Simulation summary

According to DFT-PBEsol, V3Fe4 [I4/mmm] (+2% biaxial strain in the (001) plane) (remark: doubtful) has a net magnetic moment μ of 0.89 μB/atom.

At the TM level, CoAu6Al [P4/mmm] (remark: not the ground state) shows a theoretical bandgap energy of 0.00 eV.

According to PET-OMat-S (machine-learned potential), InAl2BSb4 [P-4m2, No. 115] has a shear modulus (VRH average) of 26.68 GPa, an aggregate Young's modulus Y (VRH) of 68.30 GPa, an elastic stiffness c11 of 89.59 GPa, an elastic stiffness c12 of 24.75 GPa, an elastic stiffness c13 of 38.57 GPa and an elastic stiffness c33 of 83.22 GPa.

According to DFT-HSE06, ordered Sn0.5Ge0.5Se0.125S0.125Te0.75 [Pm, No. 6] (biaxial ε∥ = +1%, (001) plane) has a largest Sn–ligand distance in the first coordination shell of 3.408 Å and an ε⊥ (normal to the (001) plane) of -1.232 %.